{"compound": "Ge lattice diffusion in face-centred cubic Al", "method": "PBEsol", "remark": "the same calculation in r2SCAN missed its lab check", "migration barrier of the pair of substitutional Ge and a vacancy on Al sites [eV]": 0.64}